HSE06 predicts that the (100) facet of In2GaTe2Se (space group Imm2, orthorhombic) (6.3 Å thick layer) has a DOS near EF (about ±0.2 eV) of 0.243 states/eV per atom.